DFT results

r2SCAN+D3 gives 3R graphite (C) a magnetization M of 0.0 μB per atom.

r2SCAN+U+rVV10 predicts that the copper vanadium fluoride CuVF6 in P21/c has a magnetization M of 0.0 μB per atom.

rev-vdW-DF2 predicts that the strontium gold bromide SrAu2Br8 in C2/m has a cell volume per atom of 33 Å³ per atom.

r2SCAN+U+rVV10 gives ScVO3 in P63mc a cell volume per atom of 11 Å³ per atom.

r2SCAN+D4 gives PBr3 in Pnma a cell volume per atom of 33 Å³ per atom.

HSE gives Cu3BrCl2 in P3m1 a calculated direct band gap of 2.29 eV.

GGA-PBEsol predicts that Ba3Hg2Cd6Zn4 intermetallic in I4/mmm has a ΔHf of -0.3 eV per atom.

GGA-PBE predicts that B2 ZrPd in Pm-3m has a magnetization M of 0.0 μB per atom.